crystal	system	theory	remark	Bader charge of Ru (ground state) [e]	Bader charge of Ru (with the core hole, counting its charge) [e]	range of the initial-state Ru 3d5/2 shifts over the like atoms (highest less lowest) [eV]
Ru(0001)-(2×2) with 0.25 ML of O in hcp sites	surface Ru atom (bonded to 9 Ru, and to Cl of the adsorbate; 1.2 Å below the adsorbate-free surface's top heavy atom; one of 3 alike) beside intact adsorbed Si2Cl6, coverage = 0.99/nm2	r²SCAN on r²SCAN+rVV10 geometries	at best metastable, as a reacted form is lower	0.12	-0.18	0.11